DFT results

With rVV10, we obtain for tetragonal ZnGa2SiAs4 (I-42m) an elastic constant C44 of 51.47 GPa, a Poisson's ratio (Hill average) of 0.234, a longitudinal speed of sound in a polycrystal of 4.919 km/s, a transverse speed of sound in a polycrystal of 2.898 km/s and an elastic Debye temperature of 334.6 K. With MACE-MPA-0 (machine-learned potential), we obtain for tetragonal LaMo2Si2C (P4/mmm) an elastic constant C44 of 77.21 GPa and a Poisson's ratio (Hill average) of 0.287. With MACE-MPA-0 (machine-learned potential), we obtain for tetragonal Ta2Pd18InGa3 (I4/mmm) an elastic constant C44 of 86.58 GPa, a highest zone-centre vibration of the computed cell of 233.1 cm⁻¹, an energy of mixing from TaPd9Ga2 and TaPd9In2 in the I4/mmm structure of 1.697 meV/atom, a Poisson's ratio (Hill average) of 0.325, a longitudinal speed of sound in a polycrystal of 4.728 km/s and a transverse speed of sound in a polycrystal of 2.408 km/s. With PET-OMat-S (machine-learned potential), we obtain for trigonal Pt2PdNi3 (P3m1) an elastic constant C44 of 63.25 GPa, a Poisson's ratio (Hill average) of 0.333, a longitudinal speed of sound in a polycrystal of 4.699 km/s, a transverse speed of sound in a polycrystal of 2.352 km/s and an elastic Debye temperature of 330.4 K. Calculations on MnCuGa (P-6m2) with PET-OMat-S (machine-learned potential) yield an elastic constant C44 of 45.77 GPa, a Poisson's ratio (Hill average) of 0.267, a longitudinal speed of sound in a polycrystal of 4.778 km/s, a transverse speed of sound in a polycrystal of 2.696 km/s and an elastic Debye temperature of 374.6 K. Calculations on Ga6Al2P5Sb3 (R3m) with PET-OMAD-S (machine-learned potential) yield an elastic constant C44 of 31.06 GPa, a Poisson's ratio (Hill average) of 0.279 and a Vickers hardness (empirical estimate) of 5.060 GPa. With HSE06, we obtain for tetragonal Cs2KInBr4 (I4/mmm) an elastic constant C44 of 3.59 GPa, a Poisson's ratio (Hill average) of 0.299, a longitudinal speed of sound in a polycrystal of 2.432 km/s, a transverse speed of sound in a polycrystal of 1.303 km/s and an elastic Debye temperature of 122.7 K. With PET-OMat-S (machine-learned potential), we obtain for rhombohedral Ru5Ni (R32) an elastic constant C44 of 119.2 GPa, a Poisson's ratio (Hill average) of 0.287, a longitudinal speed of sound in a polycrystal of 6.307 km/s, a transverse speed of sound in a polycrystal of 3.449 km/s and an elastic Debye temperature of 483.0 K. Calculations on TiTaMoAl (P4mm) with PET-MAD-S 1.6 (machine-learned potential) yield an elastic constant C44 of 70.17 GPa, a Poisson's ratio (Hill average) of 0.304, a longitudinal speed of sound in a polycrystal of 5.234 km/s, a transverse speed of sound in a polycrystal of 2.777 km/s and an elastic Debye temperature of 363.9 K. Calculations on rhombohedral AuCu2Sn4 (R-3m) with PET-OMat-S (machine-learned potential) yield an elastic constant C44 of 23.34 GPa, a Poisson's ratio (Hill average) of 0.365, a longitudinal speed of sound in a polycrystal of 3.336 km/s, a transverse speed of sound in a polycrystal of 1.536 km/s and an elastic Debye temperature of 184.0 K. Calculations on rhombohedral PdAuBi6 (R-3) with PET-OMAD-S (machine-learned potential) yield an elastic constant C44 of 12.53 GPa, a Poisson's ratio (Hill average) of 0.421, a longitudinal speed of sound in a polycrystal of 2.493 km/s, a transverse speed of sound in a polycrystal of 0.922 km/s and an elastic Debye temperature of 103.2 K. With PET-OMAD-S (machine-learned potential), we obtain for rhombohedral Sc4PtCu2Ga (R-3m) an elastic constant C44 of 40.55 GPa, a Poisson's ratio (Hill average) of 0.305, a longitudinal speed of sound in a polycrystal of 4.828 km/s, a transverse speed of sound in a polycrystal of 2.557 km/s and an elastic Debye temperature of 330.0 K.